Relaxed structures from a DFT study of CH3CHCHNCH3 adsorbed on Al/Cu-terminated θ-CuAl2(101)

They can include metastable forms and reference structures, such as a clean host or a free molecule. Learned potentials proposed many of the starting structures, and made any amorphous part.

A slab (Al48C4Cu24H8N), relaxed in rev-vdW-DF2 with the first 30 atoms held:
85
Lattice="12.0884 0 0 -3.0221 11.6434 0 0 0 25" pbc="T T F"
Al 3.979 2.763 6
Al 10.023 2.763 6
Al 0.957 6.644 6
Al 7.001 6.644 6
Al -2.065 10.525 6
Al 3.979 10.525 6
Cu 0 1.254 6.348
Cu 6.044 1.254 6.348
Cu 3.022 5.135 6.348
Cu 9.066 5.135 6.348
Cu 0 9.016 6.348
Cu 6.044 9.016 6.348
Al 0.957 3.626 6.696
Al 7.001 3.626 6.696
Al 3.979 7.507 6.696
Al 10.023 7.507 6.696
Al 0.957 11.388 6.696
Al 7.001 11.388 6.696
Al 2.065 1.235 7.896
Al 8.11 1.235 7.896
Al -0.957 5.116 7.896
Al 5.088 5.116 7.896
Al 2.065 8.997 7.896
Al 8.11 8.997 7.896
Cu 3.022 3.607 8.244
Cu 9.066 3.607 8.244
Cu 0 7.488 8.244
Cu 6.044 7.488 8.244
Cu 3.022 11.369 8.244
Cu 9.066 11.369 8.244
Al 5.084 2.079 8.612
Al 11.085 2.073 8.582
Al 2.048 5.962 8.591
Al 8.102 5.979 8.589
Al -0.976 9.835 8.591
Al 5.083 9.849 8.592
Al 0.959 3.558 9.744
Al 7.005 3.615 9.717
Al 3.991 7.449 9.754
Al 10.043 7.444 9.764
Al 0.968 11.318 9.76
Al 7.007 11.332 9.803
Cu 3.007 2.04 10.142
Cu -0.015 5.915 10.142
Cu 6.03 5.933 10.137
Cu 3.007 9.802 10.149
Cu 9.05 9.793 10.145
Cu 9.021 2.056 10.195
Al 1.002 0.455 10.497
Al 7.028 0.479 10.487
Al 3.98 4.393 10.49
Al 10.008 4.372 10.524
Al 0.958 8.245 10.501
Al 7.038 8.233 10.488
Al 11.15 1.995 11.518
Al 5.067 9.722 11.607
Al 5.021 2.009 11.655
Al 8.035 5.846 11.702
Al 2.017 5.877 11.656
Al -1.016 9.737 11.657
Cu 3.051 0.416 12.035
Cu 0.036 4.298 12.026
Cu 6.015 4.336 12.019
Cu 9.097 8.149 12.037
Cu 3.041 8.186 12.031
Cu 9.156 0.392 12.105
Al 1.681 2.514 12.341
Al 7.631 2.574 12.276
Al -1.364 6.362 12.346
Al 4.684 6.415 12.349
Al 1.616 10.227 12.339
Al 7.721 10.197 12.374
N 8.341 1.545 13.725
H 6.665 0.274 13.787
H 9.956 2.891 13.968
C 7.456 0.691 14.423
C 9.346 2.202 14.573
H 10.021 1.46 15.032
H 8.86 2.783 15.377
H 2.741 10.709 15.598
C 7.494 0.347 15.722
C 3.488 11.043 16.334
H 8.27 0.749 16.378
H 3.989 10.145 16.734
H 2.951 11.506 17.177

A slab (Al48C4Cu24H8N), relaxed in rev-vdW-DF2 with the first 30 atoms held:
85
Lattice="12.0884 0 0 -3.0221 11.6434 0 0 0 25" pbc="T T F"
Al 3.979 2.763 6
Al 10.023 2.763 6
Al 0.957 6.644 6
Al 7.001 6.644 6
Al -2.065 10.525 6
Al 3.979 10.525 6
Cu 0 1.254 6.348
Cu 6.044 1.254 6.348
Cu 3.022 5.135 6.348
Cu 9.066 5.135 6.348
Cu 0 9.016 6.348
Cu 6.044 9.016 6.348
Al 0.957 3.626 6.696
Al 7.001 3.626 6.696
Al 3.979 7.507 6.696
Al 10.023 7.507 6.696
Al 0.957 11.388 6.696
Al 7.001 11.388 6.696
Al 2.065 1.235 7.896
Al 8.11 1.235 7.896
Al -0.957 5.116 7.896
Al 5.088 5.116 7.896
Al 2.065 8.997 7.896
Al 8.11 8.997 7.896
Cu 3.022 3.607 8.244
Cu 9.066 3.607 8.244
Cu 0 7.488 8.244
Cu 6.044 7.488 8.244
Cu 3.022 11.369 8.244
Cu 9.066 11.369 8.244
Al 5.073 2.081 8.589
Al 11.122 2.094 8.588
Al 2.046 5.958 8.591
Al 8.104 5.967 8.588
Al -1.005 9.833 8.595
Al 5.083 9.842 8.612
Al 0.96 11.319 9.741
Al 7.009 11.371 9.726
Al 0.972 3.57 9.753
Al 7.013 3.568 9.751
Al 3.988 7.44 9.76
Al 10.025 7.454 9.8
Cu 3.011 2.039 10.133
Cu 9.052 2.049 10.135
Cu -0.017 5.921 10.144
Cu 6.025 5.922 10.146
Cu 3.003 9.803 10.144
Cu 9.028 9.821 10.214
Al 0.95 0.492 10.527
Al 7.008 0.51 10.49
Al 3.979 4.369 10.499
Al 10.063 4.351 10.482
Al 0.974 8.239 10.51
Al 7.019 8.248 10.487
Al 5.049 2.003 11.649
Al 8.086 5.825 11.591
Al -0.964 9.776 11.601
Al 11.066 1.974 11.687
Al 2.005 5.864 11.65
Al 5.028 9.777 11.651
Cu 3.074 0.436 12.014
Cu 9.049 0.456 12.024
Cu 0.028 4.277 12.032
Cu 6.062 4.307 12.03
Cu 3.048 8.183 12.034
Cu 9.118 8.125 12.092
Al 1.681 2.521 12.317
Al 7.713 2.539 12.346
Al 4.636 6.35 12.339
Al 1.684 10.284 12.338
Al 7.65 10.344 12.303
Al -1.347 6.321 12.363
N 8.323 9.25 13.721
H 6.598 8.017 13.856
H 0.248 0.1 14.111
C 7.375 8.437 14.512
C 9.41 9.681 14.526
C -2.238 10.944 14.641
H 2.739 0.182 14.861
H 7.906 7.599 14.997
H -2.189 8.875 15.095
H 6.887 9.047 15.291
C -1.068 11.349 15.476
H -0.619 10.485 15.986
H 1.658 0.447 16.236

A slab (Al48C4Cu24H8N), relaxed in rev-vdW-DF2 with the first 30 atoms held:
85
Lattice="12.0884 0 0 -3.0221 11.6434 0 0 0 25" pbc="T T F"
Al 3.979 2.763 6
Al 10.023 2.763 6
Al 0.957 6.644 6
Al 7.001 6.644 6
Al -2.065 10.525 6
Al 3.979 10.525 6
Cu 0 1.254 6.348
Cu 6.044 1.254 6.348
Cu 3.022 5.135 6.348
Cu 9.066 5.135 6.348
Cu 0 9.016 6.348
Cu 6.044 9.016 6.348
Al 0.957 3.626 6.696
Al 7.001 3.626 6.696
Al 3.979 7.507 6.696
Al 10.023 7.507 6.696
Al 0.957 11.388 6.696
Al 7.001 11.388 6.696
Al 2.065 1.235 7.896
Al 8.11 1.235 7.896
Al -0.957 5.116 7.896
Al 5.088 5.116 7.896
Al 2.065 8.997 7.896
Al 8.11 8.997 7.896
Cu 3.022 3.607 8.244
Cu 9.066 3.607 8.244
Cu 0 7.488 8.244
Cu 6.044 7.488 8.244
Cu 3.022 11.369 8.244
Cu 9.066 11.369 8.244
Al 5.077 2.084 8.598
Al 11.119 2.08 8.588
Al 2.066 5.981 8.58
Al 8.11 5.967 8.589
Al -0.972 9.832 8.608
Al 5.038 9.836 8.607
Al 0.963 3.578 9.742
Al 7.023 3.564 9.743
Al 0.931 11.341 9.723
Al 7.011 11.321 9.746
Al 10.039 7.448 9.767
Al 3.984 7.461 9.807
Cu 9.069 2.039 10.131
Cu 3.002 2.058 10.117
Cu -0.009 5.936 10.142
Cu 6.053 5.914 10.129
Cu 2.986 9.823 10.25
Cu 9.064 9.811 10.153
Al 0.953 0.519 10.497
Al 7.026 0.517 10.5
Al 4.042 4.358 10.469
Al 10.032 4.386 10.501
Al 7.047 8.236 10.499
Al 0.982 8.287 10.538
Al 2.072 5.824 11.531
Al 5.098 9.758 11.596
Al 5.019 2.039 11.669
Al 11.093 2.017 11.664
Al 8.074 5.88 11.663
Al -0.931 9.814 11.66
Cu 9.114 0.436 12.027
Cu 2.99 0.486 12.003
Cu 0.026 4.327 12.025
Cu 6.1 4.282 12.031
Cu 9.113 8.206 12.041
Cu 3.06 8.12 12.14
Al 1.673 2.563 12.339
Al 7.822 2.599 12.314
Al -1.351 6.406 12.346
Al 4.765 6.355 12.328
Al 7.745 10.307 12.346
Al 2.044 10.942 12.313
H 1.1 8.602 13.658
C 2.093 8.338 14.055
N 2.744 10.686 14.06
H 1.682 6.214 14.333
H 7.454 0.276 14.473
C 2.841 9.433 14.52
H 5.863 1.046 14.693
C 6.419 0.106 14.823
C 2.113 7.066 14.881
H 3.139 6.784 15.164
H 3.563 9.259 15.335
H 1.52 7.184 15.805
H 3.413 11.508 15.896

A slab (Al48C4Cu24H8N), relaxed in rev-vdW-DF2 with the first 30 atoms held:
85
Lattice="12.0884 0 0 -3.0221 11.6434 0 0 0 25" pbc="T T F"
Al 3.979 2.763 6
Al 10.023 2.763 6
Al 0.957 6.644 6
Al 7.001 6.644 6
Al -2.065 10.525 6
Al 3.979 10.525 6
Cu 0 1.254 6.348
Cu 6.044 1.254 6.348
Cu 3.022 5.135 6.348
Cu 9.066 5.135 6.348
Cu 0 9.016 6.348
Cu 6.044 9.016 6.348
Al 0.957 3.626 6.696
Al 7.001 3.626 6.696
Al 3.979 7.507 6.696
Al 10.023 7.507 6.696
Al 0.957 11.388 6.696
Al 7.001 11.388 6.696
Al 2.065 1.235 7.896
Al 8.11 1.235 7.896
Al -0.957 5.116 7.896
Al 5.088 5.116 7.896
Al 2.065 8.997 7.896
Al 8.11 8.997 7.896
Cu 3.022 3.607 8.244
Cu 9.066 3.607 8.244
Cu 0 7.488 8.244
Cu 6.044 7.488 8.244
Cu 3.022 11.369 8.244
Cu 9.066 11.369 8.244
Al 5.041 2.074 8.579
Al 11.129 2.079 8.613
Al 2.058 5.979 8.59
Al 8.093 5.963 8.591
Al -0.961 9.849 8.591
Al 5.069 9.835 8.592
Al 0.963 3.617 9.72
Al 7.004 3.559 9.743
Al 3.999 7.443 9.766
Al 10.035 7.45 9.753
Al 0.963 11.333 9.803
Al 7.012 11.318 9.761
Cu 9.05 2.039 10.142
Cu -0.015 5.934 10.136
Cu 6.03 5.917 10.141
Cu 3.007 9.792 10.145
Cu 9.051 9.801 10.146
Cu 2.977 2.057 10.199
Al 0.981 0.477 10.487
Al 7.05 0.451 10.498
Al 3.966 4.372 10.523
Al 10.021 4.394 10.489
Al 0.993 8.234 10.49
Al 7.002 8.248 10.503
Al 5.114 1.994 11.508
Al -0.977 9.725 11.605
Al 11.058 2.007 11.658
Al 1.989 5.845 11.705
Al 8.061 5.881 11.656
Al 5.031 9.736 11.659
Cu 9.095 0.415 12.037
Cu -0.034 4.337 12.017
Cu 6.085 4.301 12.023
Cu 3.053 8.15 12.038
Cu 9.087 8.189 12.031
Cu 3.103 0.391 12.103
Al 7.724 2.512 12.344
Al 1.563 2.562 12.273
Al -1.361 6.417 12.348
Al 4.678 6.359 12.349
Al 7.671 10.236 12.342
Al 1.679 10.202 12.373
N 2.314 1.571 13.723
H 3.921 2.94 13.791
H 0.626 0.331 13.967
C 3.359 2.229 14.414
C 1.433 0.762 14.576
H -1.028 11.578 15.042
H 0.985 1.379 15.376
H 5.329 3.517 15.567
C 3.716 2.091 15.702
C 4.858 2.85 16.304
H 3.179 1.399 16.355
H 5.635 2.168 16.687
H 4.53 3.465 17.158

A slab (Al48C4Cu24H8N), relaxed in rev-vdW-DF2 with the first 30 atoms held:
85
Lattice="12.0884 0 0 -3.0221 11.6434 0 0 0 25" pbc="T T F"
Al 3.979 2.763 6
Al 10.023 2.763 6
Al 0.957 6.644 6
Al 7.001 6.644 6
Al -2.065 10.525 6
Al 3.979 10.525 6
Cu 0 1.254 6.348
Cu 6.044 1.254 6.348
Cu 3.022 5.135 6.348
Cu 9.066 5.135 6.348
Cu 0 9.016 6.348
Cu 6.044 9.016 6.348
Al 0.957 3.626 6.696
Al 7.001 3.626 6.696
Al 3.979 7.507 6.696
Al 10.023 7.507 6.696
Al 0.957 11.388 6.696
Al 7.001 11.388 6.696
Al 2.065 1.235 7.896
Al 8.11 1.235 7.896
Al -0.957 5.116 7.896
Al 5.088 5.116 7.896
Al 2.065 8.997 7.896
Al 8.11 8.997 7.896
Cu 3.022 3.607 8.244
Cu 9.066 3.607 8.244
Cu 0 7.488 8.244
Cu 6.044 7.488 8.244
Cu 3.022 11.369 8.244
Cu 9.066 11.369 8.244
Al 5.061 2.086 8.588
Al 11.098 2.074 8.574
Al 2.029 5.957 8.597
Al 8.115 5.966 8.634
Al 5.064 9.839 8.581
Al -0.971 9.851 8.579
Al 0.971 3.557 9.702
Al 3.975 7.452 9.73
Al 0.97 11.334 9.749
Al 6.992 11.333 9.737
Al 6.998 3.566 9.756
Al 10.066 7.475 9.759
Cu 9.03 2.039 10.143
Cu 3.007 2.053 10.146
Cu 6.011 5.917 10.137
Cu 3.004 9.807 10.134
Cu 9.032 9.816 10.117
Cu 0.028 5.93 10.255
Al 0.973 0.474 10.463
Al 6.981 0.499 10.506
Al 9.989 4.38 10.505
Al 1.003 8.208 10.542
Al 6.986 8.276 10.476
Al 3.837 4.451 10.618
Al 11.047 1.894 11.632
Al 5.032 2.023 11.623
Al -1.003 9.76 11.582
Al 5.04 9.765 11.648
Al 8.052 5.923 11.706
Cu -0.043 4.158 11.912
Cu 3.051 0.406 12.016
Cu 9.042 0.415 12.031
Cu 6.049 4.329 12.028
Cu 3.067 8.226 12.031
Cu 9.038 8.221 11.973
Al 1.972 5.93 12.062
Al 1.586 2.396 12.304
Al 7.679 2.521 12.337
Al -1.329 6.49 12.331
Al 4.777 6.517 12.291
Al 1.665 10.277 12.332
Al 7.714 10.316 12.325
H 0.144 7.858 13.636
N 1.604 5.636 13.995
H 3.028 4.069 14.077
C -0.396 7.032 14.147
C 0.544 6.067 14.64
C 2.547 4.8 14.745
H -2.115 8.243 14.718
H 3.342 5.43 15.176
C -1.395 7.551 15.18
H 2.036 4.256 15.555
H 0.355 5.629 15.635
H 10.111 6.729 15.624
H -0.887 8.091 15.997
